Q: What does CCSD(T)//PBE0-D3(BJ) give for the gas-phase reaction As(NEt2)3 → As(NHEt)(NEt2)2 + C2H4 (remark: not checked against measurements)?
A: The reaction enthalpy at 298 K is 70.7 kJ/mol.

Task: estimate the r²SCAN-D4//PBE0-D3(BJ) result for the gas-phase reaction Ta(NEtMe)5 + HF → TaF(NEtMe)4 + HNEtMe (remark: not checked against measurements).
Answer: reaction enthalpy at 298 K -125.4 kJ/mol

Q: What does r²SCAN-D4//PBE0-D3(BJ) give for the gas-phase reaction Mo(NtBu)2(Me-amd)2 + NH3 → Mo(NtBu)2(NH2)(Me-amd) + HMe-amd (Me-amd: N,N'-dimethylacetamidinato) (remark: not checked against measurements)?
A: The reaction enthalpy at 298 K is 45.4 kJ/mol.

Q: What does r²SCAN-D4//PBE0-D3(BJ) give for the gas-phase reaction ScMe3 + H2O → ScMe2(OH) + CH4 (remark: not checked against measurements)?
A: The reaction enthalpy at 298 K is -198.9 kJ/mol.